First-principles data

According to optB88-vdW//PBE0-D3(BJ), the gas-phase reaction CH3N(CH3)CHCH2 → HN(CH3)2 + C2H2 (remark: not checked against measurements) has a ΔHr(T = 298 K) of 175.8 kJ/mol.

According to PBE0-D3(BJ)//ωB97X-D3(BJ), the gas-phase oxidative addition Rh(CH2CHCH2)(CO) + HCl → RhH(CH2CHCH2)Cl(CO) (remark: the same calculation in ωB97M-V missed its lab check on transition metals' reaction enthalpies) has a ΔHr(T = 298 K) of -100.0 kJ/mol.

According to r2SCAN+rVV10//PBE0-D3(BJ), the gas-phase reaction AlFI2 → AlFI + I (remark: not checked against measurements) has a ΔHr(T = 298 K) of 318.7 kJ/mol.

At the CCSD(T)//ωB97X-D3(BJ) level, the gas-phase silylation reaction SnCl4 + SiH4 → Sn(SiH3)Cl3 + HCl (remark: not checked against measurements) shows a ΔHr(T = 298 K) of 33.6 kJ/mol.

According to CCSD(T)//PBE0-D3(BJ), the gas-phase reaction CH2CHCHCO → CH2CHCH + CO (remark: not checked against measurements; a large T1 diagnostic; a species has a lower, rearranged form) has a ΔHr(T = 298 K) of 264.9 kJ/mol.

At the ωB97M(2)//PBE0-D3(BJ) level, the gas-phase reaction GaH2(NiPr2) → GaH3 + iPrN=CMe2 (remark: not checked against measurements) shows a 298 K reaction enthalpy of 121.8 kJ/mol.

According to CCSD(T)//ωB97X-D3(BJ), the gas-phase abstraction CoCl2 + SiH3 → CoCl + SiH3Cl (remark: the same calculation in ωB97M-V missed its lab check on transition metals' reaction enthalpies; a large T1 diagnostic) has a ΔHr(T = 298 K) of -35.1 kJ/mol.

According to ωB97M-V//PBE0-D3(BJ), the gas-phase reaction SiH3CH3 → CH4 + SiH2 (remark: not checked against measurements) has a ΔHr(T = 298 K) of 218.6 kJ/mol.

At the PBE0-D3(BJ)//ωB97X-D3(BJ) level, the gas-phase ligand-exchange reaction NbCl5 + SiH3N(CH3)2 → Nb(N(CH3)2)Cl4 + SiH3Cl (remark: not checked against measurements) shows a ΔHr(T = 298 K) of -46.2 kJ/mol.

At the PW6B95-D3(BJ)//ωB97X-D3(BJ) level, the gas-phase reaction Si(CH3)3(NHSi(CH3)3) + Si(O)(OSiH3)2 → Si(CH3)3(NHSi(OSiH3)2(OSi(CH3)3)) (second reactant: a molecular model of a silanone, which is an Si=O; surface modeled: silica) (remark: not checked against measurements) shows a ΔHr(T = 298 K) of -337.6 kJ/mol.

According to ωB97M-V//ωB97X-D3(BJ), the insertion reaction AlF3 + SiH2 → Al(SiH2F)F2 in the gas phase has a ΔHr(T = 298 K) of -168.8 kJ/mol, a ΔGr at 1 bar and 100 °C of -119.6 kJ/mol, a ΔGr at 1 bar and 200 °C of -105.8 kJ/mol, a ΔGr at 1 bar and 300 °C of -91.9 kJ/mol and a ΔGr at 1 bar and 400 °C of -78.2 kJ/mol.

At the PW6B95-D3(BJ)//ωB97X-D3(BJ) level, the gas-phase reaction CH3CH2OH + Si(OCH3)(OSiH3)3 → CH3OH + Si(OSiH3)3(OCH2CH3) (second reactant: a molecular model of a methoxy group; surface modeled: silica) (remark: not checked against measurements) shows a ΔHr(T = 298 K) of -2.7 kJ/mol.

At the PW6B95-D3(BJ)//ωB97X-D3(BJ) level, the gas-phase silylation NbF5 + SiH4 → Nb(SiH3)F4 + HF (remark: not checked against measurements) shows a ΔHr(T = 298 K) of 152.2 kJ/mol.

According to CCSD(T)//PBE0-D3(BJ), the gas-phase reaction SiH3(OH) → SiH2 + H2O (remark: not checked against measurements) has a 298 K reaction enthalpy of 306.0 kJ/mol.

At the CCSD(T)//PBE0-D3(BJ) level, the gas-phase reaction ZnI2 + H2O → ZnI(OH) + HI (remark: not checked against measurements) shows a 298 K reaction enthalpy of 107.7 kJ/mol.

At the CCSD(T)//ωB97X-D3(BJ) level, the vapor-phase conversion of PtCl2(CO)2 into PtH(SiH3)Cl2(CO)2 via SiH4 oxidative addition (remark: the same calculation in ωB97M-V missed its lab check on transition metals' reaction enthalpies) shows a ΔHr(T = 298 K) of 18.7 kJ/mol.

According to PW6B95-D3(BJ)//ωB97X-D3(BJ), the gas-phase reaction HCl + Si(O)(OSiH3)2 → SiCl(OH)(OSiH3)2 (second reactant: a molecular model of a silanone, which is an Si=O; surface modeled: silica) (remark: not checked against measurements) has a ΔHr(T = 298 K) of -281.2 kJ/mol.

At the ωB97M(2)//PBE0-D3(BJ) level, the gas-phase reaction TeH(NEtMe) → TeH2 + MeN=CHMe (remark: not checked against measurements) shows a 298 K reaction enthalpy of 24.3 kJ/mol.

At the PBE0-D3(BJ) level, the gas-phase reaction AlH2(NHMe) → AlH3 + HN=CH2 (remark: not checked against measurements) shows a 298 K reaction enthalpy of 216.4 kJ/mol and a reaction entropy at 298 K and 1 bar of 142 J/(mol K).

According to ωB97M-V//ωB97X-D3(BJ), the gas-phase reaction Hf(CH3O)(MeCp)2(CH3) + cyclo[NHSiH2NHSiH2] → Hf(cyclo[NSiH2NHSiH2])(CH3O)(MeCp)2 + CH4 (second reactant: a molecular model of a silazane ring of two Si; surface modeled: silicon nitride) (remark: not checked against measurements; a structure keeps a stray imaginary mode) has a ΔHr(T = 298 K) of -126.3 kJ/mol, a ΔGr at 1 bar and 100 °C of -109.1 kJ/mol, a ΔGr at 1 bar and 200 °C of -103.5 kJ/mol, a ΔGr at 1 bar and 300 °C of -97.7 kJ/mol and a ΔGr at 1 bar and 400 °C of -91.7 kJ/mol.

According to PBE0-D3(BJ), the gas-phase reaction In(nBu)Cl2 → InHCl2 + C4H8 (C4H8: 1-butene) (remark: not checked against measurements) has a 298 K reaction enthalpy of 121.3 kJ/mol and a reaction entropy at 298 K and 1 bar of 159 J/(mol K).

According to CCSD(T)//PBE0-D3(BJ), the gas-phase reaction Se(OtBu)2 + H2O → Se(OH)(OtBu) + tBuOH (remark: not checked against measurements) has a 298 K reaction enthalpy of 19.7 kJ/mol.

According to ωB97M(2)//PBE0-D3(BJ), the gas-phase reaction Ag(NMe2) → AgH + MeN=CH2 (remark: not checked against measurements) has a 298 K reaction enthalpy of 36.2 kJ/mol.

According to ωB97M(2)//PBE0-D3(BJ), the gas-phase reaction Mo(iPrCp)2H2 → Mo(iPrCp)2 + H2 (remark: not checked against measurements) has a 298 K reaction enthalpy of 135.2 kJ/mol.

At the r2SCAN-D4//PBE0-D3(BJ) level, the gas-phase reaction PH2(tBu) → P(tBu) + H2 (remark: not checked against measurements) shows a 298 K reaction enthalpy of 215.1 kJ/mol.

According to PW6B95-D3(BJ)//ωB97X-D3(BJ), the gas-phase protolysis SiBr4 + HCOOH → SiBr3OCHO + HBr has a ΔHr(T = 298 K) of 2.1 kJ/mol.

At the r2SCAN-D4//ωB97X-D3(BJ) level, the gas-phase silylation SiHCl3 + SiHCl3 → Si2Cl6 + H2 (remark: not checked against measurements) shows a ΔHr(T = 298 K) of 8.4 kJ/mol.

At the PBE0-D3(BJ) level, the gas-phase reaction Ta(OtBu)5 + HF → TaF(OtBu)4 + tBuOH (remark: not checked against measurements) shows a 298 K reaction enthalpy of -52.3 kJ/mol and a reaction entropy at 298 K and 1 bar of 68 J/(mol K).

At the ωB97M(2)//PBE0-D3(BJ) level, the gas-phase reaction Si(OMe)4 + NH3 → Si(NH2)(OMe)3 + MeOH (remark: not checked against measurements) shows a 298 K reaction enthalpy of 49.6 kJ/mol.

At the CCSD(T)//ωB97X-D3(BJ) level, the gas-phase ligand-exchange reaction GeH4 + Zn(C2H5)2 → GeH3CH2CH3 + ZnH(C2H5) (remark: not checked against measurements) shows a ΔHr(T = 298 K) of -4.8 kJ/mol.

According to RPBE//PBE0-D3(BJ), the gas-phase reaction AlH3(N(CH3)3) → AlH2(N(CH3)3) + H (remark: not checked against measurements) has a ΔHr(T = 298 K) of 337.2 kJ/mol.

At the RPBE//PBE0-D3(BJ) level, the gas-phase reaction Hacac → CH3CCC(CH3)O + H2O (Hacac: acetylacetone (enol)) (remark: not checked against measurements) shows a ΔHr(T = 298 K) of 159.0 kJ/mol.